Calculated properties

MnLi2H4 (Pbam, #55) was studied in r2SCAN meta-GGA, where its density equals 2.01 g/cm³, its decomposition energy (negative if stable) equals 34 meV/atom and its atomization energy per atom equals 2.50 eV per atom.
Within r2SCAN+D4, As3NS4Br2 (Cm, #8) is found to have a density of 3.28 g/cm³ and a decomposition energy (negative if stable) of 344 meV/atom.